Computed values

HfTi3O8 (space group Immm), V substituting for Ti (site 1 of 2), 1 in 9
functional: r2SCAN
total magnetization of the cell: 1 μ_B
highest spin moment of any atom: 0.791 μ_B